DFT results

Calculations on orthorhombic RuOCl2 (space group Immm) with r²SCAN+rVV10 shifted to the HSE06 gap yield a n (E ∥ a, λ = 589 nm) of 2.61, a nb(589 nm) of 14.07 and a real part of the refractive index for E ∥ c at 589 nm of 2.41.
Calculations on triclinic tin dichloride difluoride (space group P-1) with r²SCAN+rVV10 shifted to the HSE06 gap yield an index of refraction at 589 nm along a principal axis tilted 33° from a of 1.58, a refractive index along c* at a wavelength of 589 nm of 1.67 and a 589 nm refractive index along an indicatrix axis inclined at 43° to b of 1.78.
With r²SCAN shifted to the HSE06 gap, we obtain for tetragonal Ga3RbCs (space group I4/mmm) an ordinary-ray index of refraction at a wavelength of 589 nm of 5.26 and a real part of the refractive index for E ∥ c at 589 nm of 4.27.
With r²SCAN+rVV10 shifted to the HSE06 gap, we obtain for rhombohedral Yb2(C3H2O6)3·6H2O (space group R32) an ordinary-ray index of refraction at a wavelength of 589 nm of 1.53 and a real part of the refractive index for E ∥ c at 589 nm of 1.49.
Calculations on monoclinic Rb2HAsO4·6H2O (space group Cc) with r²SCAN shifted to the HSE06 gap yield an index of refraction at 589 nm along a principal axis tilted 43° from a of 1.48, a nb(589 nm) of 1.50 and a principal index of refraction at λ = 589 nm with vibration direction 39° from c of 1.50.
Calculations on DyFe3(BO3)4 (space group P3121) with r²SCAN+U shifted to the HSE06 gap yield an ordinary-ray index of refraction at a wavelength of 589 nm of 2.01 and a real part of the refractive index for E ∥ c at 589 nm of 1.92.
Calculations on C14H28Cu2O20 (space group P-1) with r²SCAN+rVV10 shifted to the HSE06 gap yield an index of refraction at 589 nm along a principal axis tilted 56° from a of 1.56, an index of refraction at 589 nm along a principal axis tilted 36° from a of 1.79 and a principal index of refraction at λ = 589 nm with vibration direction 29° from c of 1.80.
With r²SCAN+rVV10 shifted to the HSE06 gap, we obtain for monoclinic SrTlO2Br (space group P2_1/m) a nb(589 nm) of 1.85, a refractive index along a* (λ = 589 nm) of 1.89 and a real part of the refractive index for E ∥ c at 589 nm of 2.02.
Calculations on monoclinic Tb2Tl3SbSe6 (space group C2/m) with r²SCAN+rVV10 shifted to the HSE06 gap yield an index of refraction at 589 nm along a principal axis tilted 50° from a of 3.92, a nb(589 nm) of 4.04 and a principal index of refraction at λ = 589 nm with vibration direction 33° from c of 4.29.
With r²SCAN+rVV10 shifted to the HSE06 gap, we obtain for C4H9N (space group P21/c) a nb(589 nm) of 1.60, a real part of the refractive index for E ∥ c at 589 nm of 1.60 and a refractive index along a* (λ = 589 nm) of 1.61.
With r²SCAN shifted to the HSE06 gap, we obtain for monoclinic Cd2Na2O3 (space group P2_1/c) a nb(589 nm) of 2.08, a refractive index along c* at a wavelength of 589 nm of 2.26 and a n (E ∥ a, λ = 589 nm) of 2.44.
With r²SCAN+rVV10 shifted to the HSE06 gap, we obtain for monoclinic C6H7BrN2O3Pb (space group P2_1/c) an index of refraction at 589 nm along a principal axis tilted 3° from a of 1.80, a refractive index at 589 nm nearly normal to the ab plane of 1.92 and a nb(589 nm) of 1.96.
Calculations on monoclinic In3Cu3O8 (space group P2_1/c) with r²SCAN shifted to the HSE06 gap yield a refractive index (589 nm, nearly ⊥ bc plane) of 2.85, a principal index of refraction at λ = 589 nm with vibration direction 3° from c of 4.01 and a nb(589 nm) of 4.43.
Calculations on triclinic C17H13NO5 (space group P-1) with r²SCAN+rVV10 shifted to the HSE06 gap yield a 589 nm refractive index along an indicatrix axis inclined at 24° to b of 1.55, an index of refraction at 589 nm along a principal axis tilted 8° from a of 1.97 and a principal index of refraction at λ = 589 nm with vibration direction 32° from c of 2.83.
With r²SCAN+rVV10 shifted to the HSE06 gap, we obtain for monoclinic In3TeCl7 (space group Cm) an index of refraction at 589 nm along a principal axis tilted 12° from a of 2.10, a principal index of refraction at λ = 589 nm with vibration direction 34° from c of 2.12 and a nb(589 nm) of 2.12.
With r²SCAN shifted to the HSE06 gap, we obtain for monoclinic HfCu2Ca2S5 (space group C2/m) an index of refraction at 589 nm along a principal axis tilted 12° from a of 2.70, a nb(589 nm) of 2.94 and a principal index of refraction at λ = 589 nm with vibration direction 15° from c of 2.94.
With r²SCAN shifted to the HSE06 gap, we obtain for tetragonal AlLaCaO4 (space group I4mm) an ordinary-ray index of refraction at a wavelength of 589 nm of 1.95 and a real part of the refractive index for E ∥ c at 589 nm of 1.98.
With r²SCAN shifted to the HSE06 gap, we obtain for AgMg2F5 (space group Cmcm) a n (E ∥ a, λ = 589 nm) of 1.48, a nb(589 nm) of 1.49 and a real part of the refractive index for E ∥ c at 589 nm of 1.48.
With r²SCAN+rVV10 shifted to the HSE06 gap, we obtain for triclinic C20H17N3O3 (space group P1) an index of refraction at 589 nm along a principal axis tilted 49° from a of 1.68, a principal index of refraction at λ = 589 nm with vibration direction 30° from c of 1.90 and an index of refraction at 589 nm along a principal axis tilted 41° from a of 1.96.
With r²SCAN+rVV10 shifted to the HSE06 gap, we obtain for CuScCl4 (space group C2/c) a nb(589 nm) of 1.96, a refractive index at 589 nm nearly normal to the ab plane of 2.00 and an index of refraction at 589 nm along a principal axis tilted 4° from a of 2.10.
Calculations on C13H12Br2N2OZn (space group P-1) with r²SCAN+rVV10 shifted to the HSE06 gap yield a 589 nm refractive index along an indicatrix axis inclined at 49° to b of 1.73, an index of refraction at 589 nm along a principal axis tilted 40° from a of 1.92 and a principal index of refraction at λ = 589 nm with vibration direction 31° from c of 2.05.
With r²SCAN shifted to the HSE06 gap, we obtain for NaAgAlF6 (space group P42nm) an ordinary-ray index of refraction at a wavelength of 589 nm of 1.66 and a real part of the refractive index for E ∥ c at 589 nm of 1.54.
With r²SCAN shifted to the HSE06 gap, we obtain for hexagonal Zn3GdAs3 (space group P6_3/mmc) an ordinary-ray index of refraction at a wavelength of 589 nm of 4.55 and a real part of the refractive index for E ∥ c at 589 nm of 5.09.
Calculations on monoclinic LaAtBr2 (space group P2_1/m) with r²SCAN+rVV10 shifted to the HSE06 gap yield a n (E ∥ a, λ = 589 nm) of 2.23, a nb(589 nm) of 2.33 and a refractive index along c* at a wavelength of 589 nm of 2.33.
With r²SCAN+rVV10 shifted to the HSE06 gap, we obtain for trigonal PuTlNaBr6 (space group P-31c) an ordinary-ray index of refraction at a wavelength of 589 nm of 1.91 and a real part of the refractive index for E ∥ c at 589 nm of 2.00.
Calculations on Ca5Ta4O15 (space group P-3m1) with r²SCAN shifted to the HSE06 gap yield an ordinary-ray index of refraction at a wavelength of 589 nm of 2.10 and a real part of the refractive index for E ∥ c at 589 nm of 2.03.
Calculations on α-CrLi3F6 with r²SCAN+U shifted to the HSE06 gap yield a n (E ∥ a, λ = 589 nm) of 1.46, a nb(589 nm) of 1.47 and a real part of the refractive index for E ∥ c at 589 nm of 1.48.
With r²SCAN+U+rVV10 shifted to the HSE06 gap, we obtain for monoclinic MnCa2TlCl8 (space group P2/m) a principal index of refraction at λ = 589 nm with vibration direction 30° from c of 1.65, an index of refraction at 589 nm along a principal axis tilted 30° from a of 1.89 and a nb(589 nm) of 2.15.
With r²SCAN shifted to the HSE06 gap, we obtain for monoclinic titanium pyroarsenate (space group P2_1/c) a nb(589 nm) of 1.88, a refractive index at 589 nm nearly normal to the ab plane of 1.89 and an index of refraction at 589 nm along a principal axis tilted 6° from a of 1.93.
Calculations on orthorhombic OsUCd2O8 (space group Cmmm) with r²SCAN shifted to the HSE06 gap yield a n (E ∥ a, λ = 589 nm) of 2.61, a nb(589 nm) of 2.09 and a real part of the refractive index for E ∥ c at 589 nm of 2.76.
Calculations on triclinic LiHC2O2 (space group P-1) with r²SCAN shifted to the HSE06 gap yield an index of refraction at 589 nm along a principal axis tilted 24° from a of 1.51, a 589 nm refractive index along an indicatrix axis inclined at 32° to b of 1.69 and a principal index of refraction at λ = 589 nm with vibration direction 49° from c of 1.96.
Calculations on orthorhombic Ba2Ru3O10H (space group P2_12_12_1) with r²SCAN shifted to the HSE06 gap yield a n (E ∥ a, λ = 589 nm) of 4.08, a nb(589 nm) of 4.05 and a real part of the refractive index for E ∥ c at 589 nm of 2.77.